DFT results

When Cs2CuHgCl6 (I4/mmm, tetragonal) is calculated with r2SCAN+rVV10 shifted to the HSE06 gap, the n_o(589 nm) is 2.21 and the refractive index for 589 nm light polarised parallel to the c-axis is 2.01.

We ran r2SCAN shifted to the HSE06 gap on SrAl2C2 (P-3m1, trigonal) and found that its n_o(589 nm) is 3.39 and its refractive index for 589 nm light polarised parallel to the c-axis is 3.77.

We ran r2SCAN shifted to the HSE06 gap + spin-orbit coupling on La3MgAlTe7 (P63, hexagonal) and found that its n_o(589 nm) is 3.53 and its refractive index for 589 nm light polarised parallel to the c-axis is 3.54.

We ran r2SCAN+rVV10 shifted to the HSE06 gap on Rb2TiSb2Se6 (C2/m, monoclinic) and found that its index of refraction along a at a wavelength of 589 nm is 1.58, its real part of the refractive index for E ∥ b at 589 nm is 1.59 and its refractive index along c* at a wavelength of 589 nm is 2.86.

When TlInSnBr6 (P312, trigonal) is calculated with r2SCAN+rVV10 shifted to the HSE06 gap, the n_o(589 nm) is 2.20 and the refractive index for 589 nm light polarised parallel to the c-axis is 2.16.

When beta-cobalt(II) sulfate is calculated with r2SCAN+U shifted to the HSE06 gap, the index of refraction along a at a wavelength of 589 nm is 1.72, the real part of the refractive index for E ∥ b at 589 nm is 1.73 and the refractive index for 589 nm light polarised parallel to the c-axis is 1.72.

When C5H3ClN2O2 (P21/c, monoclinic) is calculated with r2SCAN+rVV10 shifted to the HSE06 gap, the refractive index n for 589 nm light polarised at 28° to the c axis is 1.61, the real part of the refractive index for E ∥ b at 589 nm is 1.99 and the refractive index at 589 nm for light polarized at 56° to a is 2.06.

When CsGeVI6 (C2, monoclinic) is calculated with r2SCAN+U+rVV10 shifted to the HSE06 gap, the refractive index n for 589 nm light polarised at 22° to the c axis is 2.33, the refractive index at 589 nm for light polarized at 22° to a is 2.37 and the real part of the refractive index for E ∥ b at 589 nm is 2.39.

We ran r2SCAN+rVV10 shifted to the HSE06 gap on C11H17Cl3O4 (P21, monoclinic) and found that its refractive index at 589 nm for light polarized at 33° to a is 1.57, its refractive index n for 589 nm light polarised at 29° to the c axis is 1.65 and its real part of the refractive index for E ∥ b at 589 nm is 1.66.

We ran r2SCAN+rVV10 shifted to the HSE06 gap on C8H2Br4S2 (C2/c, monoclinic) and found that its real part of the refractive index for E ∥ b at 589 nm is 1.77, its refractive index at 589 nm for light polarized at 9° to a is 2.14 and its refractive index at 589 nm nearly normal to the ab plane is 2.37.

When CsNa2Hg2F7 (I4/mmm, tetragonal) is calculated with r2SCAN shifted to the HSE06 gap, the n_o(589 nm) is 1.63 and the refractive index for 589 nm light polarised parallel to the c-axis is 1.61.

When Na2CdSnS4 (I-4, tetragonal) is calculated with r2SCAN+rVV10 shifted to the HSE06 gap, the n_o(589 nm) is 2.23 and the refractive index for 589 nm light polarised parallel to the c-axis is 2.17.

When Rb3HoSb2Te6 (C2/m, monoclinic) is calculated with r2SCAN+rVV10 shifted to the HSE06 gap, the refractive index along c* at a wavelength of 589 nm is 3.44, the index of refraction along a at a wavelength of 589 nm is 5.88 and the real part of the refractive index for E ∥ b at 589 nm is 6.12.

When SrScO(AsO4) (C2/c, monoclinic) is calculated with r2SCAN shifted to the HSE06 gap, the 589 nm index of refraction with vibration direction approximately normal to (100) is 1.76, the real part of the refractive index for E ∥ b at 589 nm is 1.82 and the refractive index n for 589 nm light polarised at 5° to the c axis is 1.90.

We ran r2SCAN+rVV10 shifted to the HSE06 gap on Au2Sb3Xe2F19 (P-1, triclinic) and found that its refractive index n for 589 nm light polarised at 48° to the c axis is 0.00, its refractive index at 589 nm for light polarized at 40° to a is 1.58 and its refractive index at 589 nm for light polarized at 42° to b is 1.86.

When ZrSnSe2S2 (Pmn21, orthorhombic) is calculated with r2SCAN+rVV10 shifted to the HSE06 gap, the index of refraction along a at a wavelength of 589 nm is 3.77, the real part of the refractive index for E ∥ b at 589 nm is 3.62 and the refractive index for 589 nm light polarised parallel to the c-axis is 2.97.

We ran r2SCAN shifted to the HSE06 gap on CrW2TeO12 (P1, triclinic) and found that its refractive index at 589 nm for light polarized at 38° to b is 2.33, its refractive index n for 589 nm light polarised at 43° to the c axis is 2.49 and its refractive index at 589 nm for light polarized at 14° to a is 2.54.

When C12H12Br2CdN2O2 (P-1) is calculated with r2SCAN+rVV10 shifted to the HSE06 gap, the refractive index at 589 nm for light polarized at 37° to a is 1.72, the refractive index at 589 nm for light polarized at 28° to b is 1.92 and the refractive index n for 589 nm light polarised at 41° to the c axis is 2.15.

We ran r2SCAN shifted to the HSE06 gap on MgSc2SnO6 (R3, rhombohedral) and found that its n_o(589 nm) is 1.98 and its refractive index for 589 nm light polarised parallel to the c-axis is 1.93.

When LaPr2SmO4Se3 (Amm2, orthorhombic) is calculated with r2SCAN shifted to the HSE06 gap, the index of refraction along a at a wavelength of 589 nm is 4.03, the real part of the refractive index for E ∥ b at 589 nm is 2.40 and the refractive index for 589 nm light polarised parallel to the c-axis is 2.30.

We ran r2SCAN shifted to the HSE06 gap on La2MnZnAs2O2 (P-4m2, tetragonal) and found that its n_o(589 nm) is 3.67 and its refractive index for 589 nm light polarised parallel to the c-axis is 3.19.

We ran r2SCAN+rVV10 shifted to the HSE06 gap on BiThNSe2 (P4/nmm, tetragonal) and found that its n_o(589 nm) is 3.53 and its refractive index for 589 nm light polarised parallel to the c-axis is 3.65.

We ran r2SCAN+U+rVV10 shifted to the HSE06 gap on RbHgMnBr5 (C2/c, monoclinic) and found that its 589 nm index of refraction with vibration direction approximately normal to (100) is 1.98, its real part of the refractive index for E ∥ b at 589 nm is 2.03 and its refractive index n for 589 nm light polarised at 5° to the c axis is 2.13.

We ran r2SCAN+rVV10 shifted to the HSE06 gap on C12H12O3S (P-1, triclinic) and found that its refractive index at 589 nm for light polarized at 6° to a is 1.60, its refractive index n for 589 nm light polarised at 49° to the c axis is 1.88 and its refractive index n for 589 nm light polarised at 41° to the c axis is 1.97.